cubic ordered Ga0.75Al0.25P (P-43m), N_i, an ordered alloy by r2SCAN with HSE06 band edges (remark: a lower state may be missing; a charge may not be stable) → most positive stable charge 2 e